Crystal & Case & Theory & Remark & Initial-state ΔBE(O 1s) vs. the O mean in the defect-free film [eV] & Initial-state O 1s core-level binding energy shift relative to the same atom in the defect-free structure [eV] \\
\hline
glassy InGaZnO4 & O atom (bonded to 1 In and 2 Ga; 3.44 Å from the defect) at an O vacancy holding one H (charge -1; as H on metal; the missing O was bonded to 1 In, 2 Ga and 1 Zn; nearest metals Zn at 1.8 Å, Ga at 2.2 Å, Ga at 2.4 Å, In at 2.5 Å and Ga at 2.9 Å) & r2SCAN & not checked against measurements; a learned potential made the glass; it may ionize in a larger cell; metals trap two of the electrons, and in HSE06 such forms are almost never as stable as charge +1; includes a lasting rearrangement of the glass; without the cell's charged background, about 0.2 eV higher per unit of positive charge; with the core hole its sign may differ & 0.08 & -0.09 \\